Computed values

The (001) surface of RbAuBr4 (P21/c) (13.1 Å film) was studied in DFT (r2SCAN), where its electron affinity χ equals 5.4 eV.
A (10-10)-oriented surface of trigonal F6 Mg1 Zn2 (P-31m) (13.3 Å slab) was studied in hybrid DFT (HSE06), where its electron affinity χ equals 2.6 eV.
Within HSE06+D3, a freestanding sheet of rhombohedral Al2 Mg1 Se4 (R-3m) (1L) is found to have an electron affinity χ of 3.2 eV.
Within mBEEF, a freestanding sheet of Al1 Cl1 S1 (remark: doubtful) is found to have an electron affinity χ of 4.2 eV.